Calculations on BaCdS2O8 (space group R-3) (on the lattice of BaMgS2O8) with r²SCAN yield a mean nearest-neighbour (NN) spacing of 1.659 Å and an average Cd-site bond length (6 nearest neighbors) of 2.270 Å. Calculations on the lanthanum aluminum oxide La3AlO (space group Pm-3m) (+1.12% shear strain between [110] and [001]) with r²SCAN yield a mean nearest-neighbour (NN) spacing of 2.725 Å, a shortest O–neighbor distance in the first coordination shell of 2.519 Å and a first-shell O bond distance (max.) of 2.519 Å. With GGA-PBEsol, we obtain for the yttrium carbide YC (space group Cmcm) (on the lattice of YB) a mean nearest-neighbour (NN) spacing of 2.159 Å and an average C-site bond length (2 nearest neighbors) of 1.771 Å. Calculations on BaGeAs2O8 (space group C2/m) (+1% biaxial strain in the (001) plane) with HSE (remark: doubtful: two programs disagree under PBEsol) yield a mean nearest-neighbour (NN) spacing of 1.783 Å, a shortest As–neighbor distance in the first coordination shell of 1.654 Å and a first-shell As bond distance (max.) of 1.709 Å. Calculations on the vanadium tungsten carbide VWC (space group P31m) (on the lattice of TiWC) with r²SCAN yield a mean nearest-neighbour (NN) spacing of 2.097 Å and an average V-site bond length (3 nearest neighbors) of 2.076 Å. Calculations on the zirconium silicide ZrSi2 (space group P6422) (on the lattice of TaSi2) with r²SCAN yield a mean nearest-neighbour (NN) spacing of 2.564 Å and an average Zr-site bond length (10 nearest neighbors) of 2.699 Å. Calculations on Mo5S2Se6Te2 (space group P3m1) (on the lattice of Hf5S2Se6Te2) with rVV10 (remark: doubtful) yield a mean nearest-neighbour (NN) spacing of 2.631 Å. Calculations on InSbSSe2 (space group P3m1) (+3% shear strain between [11-20] and [1-100]) with r²SCAN+D3(BJ) yield a mean nearest-neighbour (NN) spacing of 2.691 Å, a shortest In–neighbor distance in the first coordination shell of 2.642 Å and a first-shell In bond distance (max.) of 2.961 Å.